Q: What does r²SCAN give for MgRuGe2 (magnesium ruthenium germanide) (space group #63) (remark: metallic, and in good metals electrons carry most of the heat)?
A: The ratio of bulk modulus to shear modulus is 1.67, the longitudinal sound velocity v_L is 5.48 km s⁻¹, the transverse elastic wave velocity v_t is 3.16 km s⁻¹, the Debye velocity is 3.51 km s⁻¹, the Debye temperature θ_D is 415 K and the theoretical minimum κ_L is 1.0 W/(m K).

Q: What does r²SCAN+rVV10 give for TlErSe2 (thallium erbium selenide) (space group #166)?
A: The ratio of bulk modulus to shear modulus is 1.70, the longitudinal sound velocity v_L is 3.29 km s⁻¹, the transverse elastic wave velocity v_t is 1.89 km s⁻¹, the Debye velocity is 2.10 km s⁻¹, the Debye temperature θ_D is 206 K and the theoretical minimum κ_L is 0.43 W/(m K).

Q: What does r²SCAN give for the Ba-Au compound Ba6Au5 (space group #71) (remark: metallic, and in good metals electrons carry most of the heat)?
A: The ratio of bulk modulus to shear modulus is 2.42, the longitudinal sound velocity v_L is 2.45 km s⁻¹, the transverse elastic wave velocity v_t is 1.27 km s⁻¹, the Debye velocity is 1.42 km s⁻¹, the Debye temperature θ_D is 129 K and the theoretical minimum κ_L is 0.26 W/(m K).

Q: What does r²SCAN+U give for U3F12·H2O (space group #8)?
A: The ratio of bulk modulus to shear modulus is 2.04, the longitudinal sound velocity v_L is 4.51 km s⁻¹, the transverse elastic wave velocity v_t is 2.46 km s⁻¹, the Debye velocity is 2.74 km s⁻¹, the Debye temperature θ_D is 344 K and the theoretical minimum κ_L is 0.93 W/(m K).

Q: What does r²SCAN give for La2Ir2Ge2C (space group #12) (remark: metallic, and in good metals electrons carry most of the heat)?
A: The ratio of bulk modulus to shear modulus is 1.93, the longitudinal sound velocity v_L is 4.23 km s⁻¹, the transverse elastic wave velocity v_t is 2.34 km s⁻¹, the Debye velocity is 2.61 km s⁻¹, the Debye temperature θ_D is 287 K and the theoretical minimum κ_L is 0.68 W/(m K).

Q: What does r²SCAN give for the Sr-Rh-Cu compound SrRhCu (space group #74) (remark: metallic, and in good metals electrons carry most of the heat)?
A: The ratio of bulk modulus to shear modulus is 2.68, the longitudinal sound velocity v_L is 4.21 km s⁻¹, the transverse elastic wave velocity v_t is 2.10 km s⁻¹, the Debye velocity is 2.35 km s⁻¹, the Debye temperature θ_D is 265 K and the theoretical minimum κ_L is 0.67 W/(m K).

Q: What does r²SCAN give for V2Au3 (space group P4/nmm) (remark: metallic, and in good metals electrons carry most of the heat)?
A: The ratio of bulk modulus to shear modulus is 2.85, the longitudinal sound velocity v_L is 3.81 km s⁻¹, the transverse elastic wave velocity v_t is 1.86 km s⁻¹, the Debye velocity is 2.09 km s⁻¹, the Debye temperature θ_D is 245 K and the theoretical minimum κ_L is 0.65 W/(m K).

Task: estimate the r²SCAN result for YMgPdZn (space group F-43m) (remark: metallic, and in good metals electrons carry most of the heat).
Answer: ratio of bulk modulus to shear modulus 3.18, longitudinal sound velocity v_L 4.31 km s⁻¹, transverse elastic wave velocity v_t 2.03 km s⁻¹, Debye velocity 2.28 km s⁻¹, Debye temperature θ_D 253 K and theoretical minimum κ_L 0.65 W/(m K)

Task: estimate the r²SCAN result for LaFeN3 (lanthanum iron nitride) (space group #2).
Answer: ratio of bulk modulus to shear modulus 2.34, longitudinal sound velocity v_L 5.44 km s⁻¹, transverse elastic wave velocity v_t 2.84 km s⁻¹, Debye velocity 3.18 km s⁻¹, Debye temperature θ_D 400 K and theoretical minimum κ_L 1.1 W/(m K)

Task: estimate the r²SCAN result for CsSiB3O7 (space group #33).
Answer: ratio of bulk modulus to shear modulus 1.54, longitudinal sound velocity v_L 4.31 km s⁻¹, transverse elastic wave velocity v_t 2.54 km s⁻¹, Debye velocity 2.82 km s⁻¹, Debye temperature θ_D 352 K and theoretical minimum κ_L 0.92 W/(m K)

Task: estimate the r²SCAN result for zircon-type lutetium orthovanadate (space group #141).
Answer: ratio of bulk modulus to shear modulus 2.60, longitudinal sound velocity v_L 6.02 km s⁻¹, transverse elastic wave velocity v_t 3.04 km s⁻¹, Debye velocity 3.41 km s⁻¹, Debye temperature θ_D 434 K and theoretical minimum κ_L 1.2 W/(m K)

Q: What does r²SCAN give for the Y-Zn-Ga compound Y3Zn8Ga3 (space group #71) (remark: metallic, and in good metals electrons carry most of the heat)?
A: The ratio of bulk modulus to shear modulus is 1.50, the longitudinal sound velocity v_L is 4.87 km s⁻¹, the transverse elastic wave velocity v_t is 2.89 km s⁻¹, the Debye velocity is 3.20 km s⁻¹, the Debye temperature θ_D is 365 K and the theoretical minimum κ_L is 0.87 W/(m K).

Q: What does r²SCAN give for Sc2FeIn8 (space group P4/mmm) (remark: metallic, and in good metals electrons carry most of the heat)?
A: The ratio of bulk modulus to shear modulus is 2.22, the longitudinal sound velocity v_L is 3.81 km s⁻¹, the transverse elastic wave velocity v_t is 2.02 km s⁻¹, the Debye velocity is 2.26 km s⁻¹, the Debye temperature θ_D is 240 K and the theoretical minimum κ_L is 0.56 W/(m K).

Task: estimate the r²SCAN result for YIn3S6 (yttrium indium sulfide) (space group #11).
Answer: ratio of bulk modulus to shear modulus 2.29, longitudinal sound velocity v_L 4.84 km s⁻¹, transverse elastic wave velocity v_t 2.54 km s⁻¹, Debye velocity 2.85 km s⁻¹, Debye temperature θ_D 304 K and theoretical minimum κ_L 0.71 W/(m K)

Task: estimate the r²SCAN result for KLiTmF5 (potassium lithium thulium fluoride) (space group #14).
Answer: ratio of bulk modulus to shear modulus 1.98, longitudinal sound velocity v_L 4.55 km s⁻¹, transverse elastic wave velocity v_t 2.50 km s⁻¹, Debye velocity 2.78 km s⁻¹, Debye temperature θ_D 352 K and theoretical minimum κ_L 0.96 W/(m K)

Q: What does r²SCAN+rVV10 give for magnesium indium telluride (space group #121)?
A: The ratio of bulk modulus to shear modulus is 2.00, the longitudinal sound velocity v_L is 3.06 km s⁻¹, the transverse elastic wave velocity v_t is 1.68 km s⁻¹, the Debye velocity is 1.87 km s⁻¹, the Debye temperature θ_D is 170 K and the theoretical minimum κ_L is 0.33 W/(m K).